Simulation summary

[AM05] HfV2C2 in R-3m: mean density of states in a window of roughly ±0.2 eV centred on EF = 0.420 states/eV per atom
[DFT-LDA] ordered Zr2In0.5Al0.5 in P-6m2: mean density of states in a window of roughly ±0.2 eV centred on EF = 0.978 states/eV per atom
[r²SCAN] PdAs2 in Pnnm: mean density of states in a window of roughly ±0.2 eV centred on EF = 0.284 states/eV per atom, direction-averaged ωp = 3.503 eV, direction-averaged ρλ = 25.25 10⁻¹⁶ Ω m²
[GW (G0W0 from PBEsol)] δ-TiN: mean density of states in a window of roughly ±0.2 eV centred on EF = 0.392 states/eV per atom, average Fermi velocity = 7.680 10⁵ m/s
[PBEsol+D3(BJ)] LaAg5 in F-43m: mean density of states in a window of roughly ±0.2 eV centred on EF = 0.562 states/eV per atom
[WC] LaPtZnAl2 in I4mm, on the lattice of SrPtZnAl2: mean density of states in a window of roughly ±0.2 eV centred on EF = 0.614 states/eV per atom
[HISS] MoZn6 in Fm-3m: mean density of states in a window of roughly ±0.2 eV centred on EF = 0.427 states/eV per atom
[HSE] WNb in P4_2/mmc, at the lattice parameters of WMo: mean density of states in a window of roughly ±0.2 eV centred on EF = 0.739 states/eV per atom